Calculated properties

Crystal, Symmetry, Case, Method, Result
ordered BaS0.25Se0.75, R-3m, constrained to the Pb4SSe3 lattice, DFT (PBEsol), lowest optical phonon at the zone centre (negative if imaginary) 73.58 cm⁻¹
RaCu2Cl6, Immm, -, DFT (PBEsol), density of states within about 0.2 eV of the Fermi level 0.523 states/eV per atom